Simulation summary

In2O3 (Ia-3) with Ce on 6.25% of the In sites (1.9×10²¹ cm⁻³), periodic array of neutral dopants, site beside 6 O, at the undoped r2SCAN lattice, site symmetry 2, no spin-orbit coupling / LAK on r2SCAN geometries (remark: not checked against measurements; another form is close in energy, and other methods may prefer it; dopant states pin the Fermi level, so the carrier count is an estimate) / mean energy of the second-lowest majority-spin Ce f level in the conduction band (above the valence band edge): 4.71 eV / bottom of the second-lowest majority-spin Ce f level in the conduction band (above the valence band edge): 4.22 eV / top of the second-lowest majority-spin Ce f level in the conduction band (above the valence band edge): 5.30 eV / filling of the second-lowest majority-spin Ce f level in the conduction band: 0.0 % / share on Ce of the second-lowest majority-spin Ce f level in the conduction band: 88 %